DFT results

## BiSb₃ (R3m), Ga atom occupying a Sb lattice site (next to 6 Sb), substitution level 1/21
DFT (PBE) results
remark: doubtful: it includes the strain energy of another functional's geometry
substitution energy: 0.3 eV

## Li₂PNO₂ (Cmc2₁), Sn atom occupying a P lattice site, substitution level 1/6
r2SCAN meta-GGA results
substitution energy: 6.5 eV

## HfSTe, Bi substituting for Te in a sheet, 1 in 12
PET-MAD-S 1.6 (machine-learned potential) results
substitution energy: 1.9 eV

## wurtzite CdTe, Cl atom occupying a Te lattice site, substitution level 1/18
revPBE+D3(BJ) results
remark: doubtful: it includes the strain energy of another functional's geometry
substitution energy: 0.2 eV

## HfZrCN (R3m), Sn substituting for Zr, 1 in 7
r2SCAN meta-GGA results
substitution energy: 6.1 eV

## AlGaO₃ (R3), Cl atom occupying an O lattice site (site 2 of 2), substitution level 1/24
DFT (PBE) results
remark: doubtful: it includes the strain energy of another functional's geometry
substitution energy: 4.9 eV

## marcasite-type NiSb₂, Bi atom occupying a Sb lattice site, substitution level 1/16
PET-OMAD-S (machine-learned potential) results
substitution energy: 0.3 eV

## C2As2Te (P-3m1), I substituting for Te, 1 in 7
r2SCAN+D3(BJ) results
remark: doubtful
substitution energy: 0.8 eV

## NbHfC₂ (P3m1), N atom occupying a C lattice site, substitution level 1/18
optB88-vdW results
remark: doubtful: it includes the strain energy of another functional's geometry
substitution energy: -1.9 eV

## SnPtS4 (P3m1), Ta substituting for Sn (site 1 of 2), 1 in 6
DFT-LDA results
remark: doubtful: it includes the strain energy of another functional's geometry
substitution energy: -1.8 eV

## Al₂O₃ (R3m), Pb atom occupying an Al lattice site (6-fold site), substitution level 1/14
DFT (PBEsol) results
substitution energy: 6.4 eV

## W₂S₃Se (P3m1), P atom occupying a Se lattice site, substitution level 1/4
PBE+D3(BJ) results
substitution energy: 1.2 eV

## Ga₄As₃P (P4̄3m), Ge atom occupying a Ga lattice site, substitution level 1/16
revPBE+D3(BJ) results
remark: doubtful: it includes the strain energy of another functional's geometry
substitution energy: 1.5 eV

## WMo2AlN4 (P1), C substituting for N (next to 1 Mo and 2 W), 1 in 12
r2SCAN meta-GGA results
remark: doubtful: it includes the strain energy of another functional's geometry
substitution energy: 1.2 eV

## InN, Zn atom occupying an In lattice site, substitution level 1/18
optB88-vdW results
remark: doubtful: it includes the strain energy of another functional's geometry
substitution energy: 1.1 eV

## Ta2NbWAl12 (Pmmm), Zn substituting for Al (site 1 of 6), 1 in 24
SevenNet-0 (machine-learned potential) results
substitution energy: 0.7 eV

## Ge₃Si₃N₈ (Pm), Bi atom occupying a Si lattice site (site 1 of 3), substitution level 1/6
PET-OMat-S (machine-learned potential) results
substitution energy: 7.1 eV

## SiSn (P3m1), Bi atom occupying a Sn lattice site (next to 4 Sn), substitution level 1/12
DFT-LDA results
substitution energy: 0.6 eV

## HfZrS4 (P-3m1), Cl substituting for S (next to 3 Zr), 1 in 16
PET-OMat-S+D3(BJ) (machine-learned potential) results
substitution energy: -0.6 eV

## LaIrSi3 (I4mm), Sr substituting for La, 1 in 5
MACE-MPA-0 (machine-learned potential) results
substitution energy: 1.2 eV

## Ta2F (Fmmm), S substituting for F, 1 in 12
DFT (PBEsol) results
substitution energy: 1.7 eV

## AlInN₂ (P3m1), Mg atom occupying an Al lattice site, substitution level 1/9
r2SCAN meta-GGA results
substitution energy: 2.4 eV

## Ga₃InTeSe₃ (P3m1), P atom occupying a Te lattice site, -0.75% biaxial strain in the (0001) plane (indexed on the ordered cell), 1 in 4
DFT-LDA results
remark: doubtful: it includes the strain energy of another functional's geometry
substitution energy: 0.7 eV

## MoS₂, W atom occupying a Mo lattice site in a sheet, substitution level 1/12
DFT (PBE) results
remark: doubtful
substitution energy: 0.2 eV